{"formula": "ReRuCl6", "sg": "No. 58", "xc": "r2SCAN+rVV10", "net magnetization [μ_B/atom]": 0.0}
{"formula": "SnBeTl2Te4", "sg": "No. 121", "xc": "HSE06", "net magnetization [μ_B/atom]": 0.0}
{"formula": "NbTi4O5", "sg": "No. 12", "xc": "r²SCAN", "net magnetization [μ_B/atom]": 0.0}
{"formula": "Cs2MgBr4", "sg": "I4/mmm", "xc": "r2SCAN+rVV10", "net magnetization [μ_B/atom]": 0.0}
{"formula": "PdSrTeF", "sg": "No. 129", "xc": "r²SCAN", "net magnetization [μ_B/atom]": 0.0}
{"formula": "NiS2", "sg": "P21/c", "xc": "GGA-PBE", "net magnetization [μ_B/atom]": 0.0}
{"formula": "Cs2Pb3S4", "sg": "Ibam", "xc": "r2SCAN+rVV10", "net magnetization [μ_B/atom]": 0.0}
{"formula": "Pt2AcLaGe6", "sg": "No. 99", "xc": "r²SCAN", "net magnetization [μ_B/atom]": 0.0}
{"formula": "Cs2HgI4", "sg": "P21/m", "xc": "r²SCAN", "net magnetization [μ_B/atom]": 0.0}
{"formula": "SnAcN", "sg": "No. 14", "xc": "r2SCAN+rVV10", "net magnetization [μ_B/atom]": 0.0}
{"formula": "Al2Fe3Li5O10", "sg": "No. 6", "xc": "r2SCAN+U", "net magnetization [μ_B/atom]": 0.0}
{"formula": "Be2AcLuSi2", "sg": "No. 194", "xc": "r²SCAN", "net magnetization [μ_B/atom]": 0.2}
{"formula": "Pb3(PF6)F5", "sg": "C2/m", "xc": "r2SCAN+rVV10", "net magnetization [μ_B/atom]": 0.0}
{"formula": "TiTe2O6", "sg": "No. 143", "xc": "r2SCAN+rVV10", "net magnetization [μ_B/atom]": 0.0}
{"formula": "SnCdNiLa6", "sg": "No. 71", "xc": "r²SCAN", "net magnetization [μ_B/atom]": 0.0}
{"formula": "ULuO4", "sg": "No. 166", "xc": "r2SCAN+U", "net magnetization [μ_B/atom]": 0.0}